VPd2 contact to InGaP2(110) by r2SCAN meta-GGA -> interface energy -0.13 J/m²
RhPb2 contact to AlGaN2(10-10) by r2SCAN meta-GGA -> interface energy 1.78 J/m²
HfPd3 contact to ZnS(001) by r2SCAN meta-GGA -> interface energy 1.02 J/m²
PdSi contact to Si(111), with interfacial P by r2SCAN meta-GGA -> interface energy 0.82 J/m²